hybrid DFT (HSE06) predicts that the (11-20) surface of MgCd2Se2Te (P3m1) (4.4 Å film) has a theoretical electronic band gap of 3.15 eV. hybrid DFT (HSE06) predicts that a (100) slab of Pb₃Sn₂S₄Se (I4mm, No. 107) (6.2 Å thick layer) (remark: doubtful: the cells may differ in a second way, such as a distortion that only some of them made, so their differences needn't come from the stated change) has a theoretical electronic band gap of 0.71 eV. DFT (r2SCAN) predicts that a (112̄0) slab of SrCuP (P6̄m2, No. 187) (10.1 Å thick layer) has a theoretical electronic band gap of 0.33 eV. DFT (PBEsol) gives a (110) slab of Mn₂Fe₃Pd₃Ni₂ (P4mm, No. 99) (5.7 Å thick layer) (remark: not the ground state) a theoretical electronic band gap of 0.00 eV.